First-principles data

## low-density amorphous structure of InGaZnO4 at 5.24 grams per cubic centimetre, O atom (bonded to 2 Ga and 1 Zn; 3.15 Å from the defect) at an O vacancy (charge 0; the missing O was bonded to 2 Ga and 1 Zn; nearest metals Ga at 1.5 Å, Ga at 1.6 Å, Zn at 1.9 Å, Zn at 3.1 Å and Ga at 3.7 Å)
r2SCAN meta-GGA results
remark: not checked against measurements; a learned potential made the glass; with the core hole its sign may differ
initial-state O 1s core-level shift (CLS) from the mean O binding energy in the defect-free film: 0.03 eV
initial-state O 1s core-level shift (CLS) from the same atom's binding energy in the pristine structure: -0.17 eV